Simulation summary

CsCl-type TmZn
functional: optB88-vdW
formation energy: -0.38 eV/atom

helvine (Be3Mn4Si3O12S)
functional: revTPSS
formation energy: -2.27 eV/atom